We ran r2SCAN+rVV10//rev-vdW-DF2 on CH3C(C)N* on Al/Ni-terminated NiAl(110) (remark: the same calculation in rev-vdW-DF2 missed its lab check) and found that its formation energy referenced to gas-phase CH$_{4}$, NH$_{3}$ and H$_{2}$ is 4.29 eV. When a Si atom (bonded to 4 O at 1.60 to 1.62 Å; 4.6 Å into the amorphous SiO2 from the interface) in a stack of atomistic model 2 of SiO$_{2}$ on the (110) surface of silicon is calculated with r2SCAN ΔSCF on HSE06 geometries (remark: atoms' shifts narrowly missed their lab check; one small model of the interface; the frozen core made Si's shifts 12% too large in test molecules; includes this model's interface dipole), the Si 2p BE shift (reference: mean Si⁰ peak position inside the Si layer) is 4.11 eV. We ran ωB97M-V//ωB97X-D3(BJ) on the gas-phase dissociative electron attachment e⁻ + AlCl3(PMe3) → AlCl3⁻ + PMe3 (remark: not checked against measurements) and found that its E$_{th}$ (thermochemical, 0 K) is 0.29 eV. When a freestanding HfO$_{2}$ membrane with (100) faces and 4 cation layers, derived from the tetragonal P42/nmc polymorph (hkl relative to a 3.6 Å × 3.6 Å × 5.2 Å cell, unpassivated) is calculated with one-shot HSE06 on r2SCAN+rVV10 orbitals and geometries (remark: not checked against measurements), the E(parent bulk) − E(monoclinic P21/c bulk) is 155.5 meV per cation. We ran ωB97X-D3(BJ) on the oxo-transfer reaction Co(CO)3 + N2O → CoO(CO)3 + N2 in the gas phase and found that its ΔS$_{rxn}$ at 298 K and 1 bar is 23.6 J/(mol K) and its zero-point vibrational energy contribution to the heat of reaction is -11.5 kJ mol⁻¹. When Ca substituting for B at the (111) coherent twin boundary in boron nitride (BN) [F-43m] (rotation twin, q = -1) is calculated with PBEsol on r2SCAN geometries (remark: not checked against measurements), the dopant segregation energy at the site closest to the fault plane, taken from the side of the polar fault with the lower dopant energy, negative values meaning segregation is favored is -0.111 eV and the minimum segregation energy over sites near the planar fault, for the side of the polar fault on which the defect has the lower energy, negative if bound to the fault is -0.750 eV. We ran LAK on r2SCAN geometries on crystalline silicon (Fd-3m) with 3.9×10²⁰ cm⁻³ of bismuth impurities occupying 0.781% of the lattice sites (neutral dopants on a regular lattice, r2SCAN cell of the dopant-free crystal, SOC off) (remark: not checked against measurements) and found that its VBM shift upon doping, with host-core alignment is -0.011 eV, its retained spectral weight at the valence band maximum (VBM) is 99 %, its VBM weight on Bi is 1.6 %, its conduction-band shift ΔE$_{c}$ relative to the undoped crystal, aligned at the host cores is -0.051 eV, its spectral weight retained by the conduction band edge is 92 % and its projection of the CBM state onto Bi is 4.2 %. We ran PBEsol + Boltzmann transport with a constant relaxation time on Lu$_{3}$Ir [Pnma] (r2SCAN-optimized geometry with lattice parameters c < a < b) (remark: the same calculation in r2SCAN missed its lab check on Hall coefficients for a constant mean free path; the mean Hall coefficient's sign depends on the scattering that is assumed) and found that its low-field ordinary Hall constant at 295 K for a field applied along the a direction (positive if hole-like) is -1.29 ×10⁻¹⁰ m³/C, its ordinary R$_{H}$ (B ∥ b, B → 0, 295 K) is 3.63 ×10⁻¹⁰ m³/C, its ordinary weak-field Hall coefficient at 295 K with the field along the c axis (negative for electron-like carriers) is 6.87 ×10⁻¹⁰ m³/C and its orientation-averaged normal Hall coefficient at 295 K (low field, negative for n-type conduction) is 3.07 ×10⁻¹⁰ m³/C. We ran CCSD(T)//ωB97X-D3(BJ) on the gas-phase dissociative electron attachment e⁻ + TiCl3(NHMe) → TiCl3 + NHMe⁻ (remark: not checked against measurements; some of this molecule's thresholds have a large triples correction) and found that its E$_{th}$ (thermochemical, 0 K) is 3.06 eV. We ran a mean-field microkinetic model on RPBE//rev-vdW-DF2 (worse than guessing on published processes) on thermal ALD of CuAl2 on Al-terminated θ-CuAl2(001) from Cu(P(CH3)3)(acac), then AlI3, then H2 (doses: 10 Pa for 2 s then 100 Pa for 10 s then 100 Pa for 10 s, with 5 s purges, acac: acetylacetonate) (remark: this model missed its lab check; the precursor already loosens a ligand as it lands; the model has no sink for the precursor's carbon, so any that stays limits growth; saturation is unsure, as dense layers rebuild the surface; no growth of CuAl2, with solid Al2O3 favoured; that may be false, as this functional puts deposition too far uphill; not yet steady) and found that its net Al growth per cycle at 100 °C is -0.011 atoms/nm², its net Cu growth per cycle at 100 °C is 0.0078 atoms/nm², its net Al growth per cycle at 300 °C is -0.053 atoms/nm² and its net Cu growth per cycle at 300 °C is -0.027 atoms/nm². We ran ωB97M-V//ωB97X-D3(BJ) on the gas-phase dissociation SiH2(AsH3)⁺ (rearranged) → SiH2⁺ + AsH3 (remark: not checked against measurements) and found that its D(0 K) is 2.66 eV. When the aqueous equilibrium [Pt(OH)6]²⁻ + Cl⁻ + H⁺ ⇌ [PtCl(OH)5]²⁻ + H2O is calculated with ωB97M-V/SMD//B3LYP-D4 with 12 explicit outer waters (remark: not checked against measurements, and ωB97M-V/SMD's mean absolute error on binding constants is 1.8 log units), the logarithm of the equilibrium constant (log_10 K) at 25 °C is 6.3 and the standard reaction Gibbs energy at 25 °C is -36.0 kJ mol⁻¹.